Computed values

Compound & Space group & Case & Method & Remark & Result \\
\hline
β-Ga2O3 & C2/m & Ir on Ga's site, in its lowest form at each charge & DD-r²SCAN & not checked against measurements & charge-state transition level (+1/+2) referenced to the VBM 1.62 eV; pressure dependence of the (+2/+1) level above E_V, d(E_T − E_V)/dP -2 meV/GPa; pressure derivative of the (+2/+1) level depth below the conduction-band minimum 47 meV/GPa \\
cubic InP & F4̄3m & antisite In on the P sublattice, total magnetic moment 2 μB for q = +2 and 3 μB for q = +1 & DD-r²SCAN & the spin is unsure & charge-state transition level (+1/+2) referenced to the VBM 0.18 eV; charge-state transition level (+1/+2) under the CBM 1.30 eV \\
cubic Y2O3 & Ia-3 & Bi on Y's site, on the Y site with 6 O neighbours at a mean 2.28 Å, net spin 1 μB at charge -1 and 0 μB at charge -2, in a metastable form at charge -2 & HISS & one charge is never the lowest (negative U); this method missed its lab check & charge-state transition level (−2/−1) referenced to the VBM 5.22 eV; charge-state transition level (−2/−1) under the CBM 1.20 eV \\
α-Al₂O₃ & R3̄c & substitutional vanadium impurity at the Al site, total magnetic moment 0 μB for q = +2 and 1 μB for q = +1 & HSE06 hybrid DFT & - & charge-state transition level (+1/+2) referenced to the VBM 1.38 eV; charge-state transition level (+1/+2) under the CBM 6.74 eV \\
I on Se's site in free-standing monolayer InSe & - & - & rev-vdW-DF2 & such values missed their lab check & charge-state transition level (−1/+1) referenced to the VBM 1.44 eV; charge-state transition level (−1/+1) under the CBM 0.02 eV; ε(+1/-1) vs. vacuum -4.72 eV \\
BN & F-43m & vacancy of B, net spin 1 μB at charge -2 and 0 μB at charge -3 & DD-r²SCAN & - & charge-state transition level (−3/−2) referenced to the VBM 3.90 eV; charge-state transition level (−3/−2) under the CBM 2.77 eV \\
β-Si3N4 & P63/m & O on N's site next to interstitial O, on the N site with 3 Si neighbours at a mean 1.73 Å, net spin 1 μB at charge 0 and 0 μB at charge -1 & DD-r²SCAN & - & acceptor ionization energy (−1/0) 1.92 eV; charge-state transition level (−1/0) under the CBM 5.03 eV \\
ordered Sc₀.₁₂₅Al₀.₈₇₅N & Cm & substitutional Pb impurity at the Sc site, ordered alloy & HSE06 hybrid DFT & spin-orbit coupling matters here, and is left out; a charge may not be stable; the host's gap may be too narrow; this method missed its lab check & charge-state transition level (0/+1) referenced to the VBM 3.77 eV; donor ionization energy (0/+1) 1.58 eV; acceptor ionization energy (−1/0) 3.80 eV; charge-state transition level (−1/0) under the CBM 1.55 eV \\
ferroelectric orthorhombic HfO₂ & - & substitutional Al impurity at the Hf site, total magnetic moment 2 μB for q = +1 and 1 μB for q = 0 & HSE06 hybrid DFT & the same atoms are lower as another defect; the host itself traps this carrier about as well & charge-state transition level (0/+1) referenced to the VBM 0.49 eV; donor ionization energy (0/+1) 5.60 eV \\
ordered Mg₀.₁₂₅Zn₀.₈₇₅Se & F4̄3m & substitutional Ge impurity at the Se site, ordered alloy, 16e Wyckoff site, 4-fold Zn coordination, average bond length 2.47 Å & G₀W₀@r²SCAN + r²SCAN relaxation energies & may be too deep; the host's gap may be too narrow; not converged with the cell's size; not checked against measurements & charge-state transition level (+1/+2) referenced to the VBM 0.75 eV \\
ordered Ga₀.₈₇₅Al₀.₁₂₅As & F4̄3m & substitutional Sb impurity at the Ga site, ordered compound, not a random alloy, Wyckoff site 4a, 4 × As at d_avg = 2.46 Å & G₀W₀@r²SCAN + r²SCAN relaxation energies & spin-orbit coupling matters here, and is left out; not converged with the cell's size; not checked against measurements & charge-state transition level (+1/+2) referenced to the VBM 0.83 eV; charge-state transition level (0/+1) referenced to the VBM 1.21 eV \\
added molybdenum atom in densified amorphous SiO₂ & - & most stable site in each amorphous cell, cell-averaged & PBEsol on r²SCAN geometries & not checked against measurements; the glass is a bond-switching model & charge-state transition level (+2/+3) referenced to the VBM 1.25 eV \\